First-principles data

At the optB88-vdW//rev-vdW-DF2 level, solid rhodium formation via RhF6(g) + 3/2 N2H4(g) → Rh(s) + 3/2 N2(g) + 6 HF(g) (remark: this method missed its lab check, putting depositions too far uphill) shows a ΔE_elec of reaction of -7.44 eV, a ΔrG at 200 °C, pi = 1 bar for every gas of -11.15 eV, a ΔrG at 300 °C, pi = 1 bar for every gas of -11.85 eV and a ΔrG at 400 °C, pi = 1 bar for every gas of -12.55 eV.